Task: estimate the r2SCAN result for RbIr2F11 (#72).
Answer: net magnetization 0.0 μ_B/atom

Q: What does r2SCAN+U give for CaFeTi(PO4)3 (#161)?
A: The formation energy from the elements is -2.7 eV/atom.

Q: What does r2SCAN give for MgSn5 (#12)?
A: The absorption cross section per unit volume of a small sphere in water from 400 to 700 nm is 4.3 μm²/μm³ and the absorption cross section per unit volume of a small sphere in water from 700 to 1350 nm is 1.2 μm²/μm³.

Q: What does r2SCAN give for Ti2WFe (#123)?
A: The mean atomic volume is 15 Å³/atom.